Calculated properties

When MgBiSbF12 (space group P1) is calculated with HSE06+D3(BJ), the bulk modulus is 19 GPa.
We ran GGA-PBEsol on BaSnTeO6 (space group P-6c2) and found that its bulk modulus is 90 GPa.